amorphous TiO2 with 4.1 OH per nm², reaction [C4H10O3P]H* + Hf(NMe2)4 → [C4H10O3P]Hf(NMe2)3* + HNMe2 (Hf(NMe2)4 = tetrakis(dimethylamido)hafnium) at a full inhibitor layer of butylphosphonic acid (bound by BuPO3H2 + OH* → PC4H10O3* + H2O; 3.4 per nm²), 1.46 nm² cell
functional: r²SCAN+rVV10
remark: not checked against measurements; one patch of a glass that a learned potential made; the separated products may be too high
reaction energy (from the separated reactants to the separated products): -1.58 eV

half-Heusler MgNiBi, r2SCAN lattice parameters and atomic positions
functional: r²SCAN + SOC + Boltzmann transport with a constant mean free path
remark: not checked against measurements
transverse orbital magnetoresistance Δρ/ρ (averaged over three axes, with field times mean free path at 100 T nm): 0.45 %
transverse orbital magnetoresistance Δρ/ρ (averaged over three axes, with field times mean free path at 1000 T nm): 17 %
longitudinal orbital magnetoresistance Δρ/ρ (averaged over three axes, with field times mean free path at 100 T nm): 0.33 %
longitudinal orbital magnetoresistance Δρ/ρ (averaged over three axes, with field times mean free path at 1000 T nm): 8.8 %

fcc Cu(111)/CsCl-type NiAl(110) interface, stacking from bottom to top, 20:9 coincidence cell, strain ≤ 2%, close-packed rows rotated by 14° from one crystal to the next
functional: RPBE
remark: the same calculation in r2SCAN missed its lab check; an idealized interface
work of adhesion (between the lower Cu and the upper NiAl): 2.12 J/m²

amorphous HfO2 with 6.7 OH per nm², reaction O-H* + WCl5 → O-WCl4* + HCl, 1.19 nm² cell
functional: optB88-vdW//r²SCAN+rVV10
remark: r2SCAN+rVV10 missed its lab check on barriers; a higher saddle may lie on the way; one patch of a glass that a learned potential made; other bonds change too; the saddle may be that of another motion
transition-state energy (relative to the separated reactants): -2.02 eV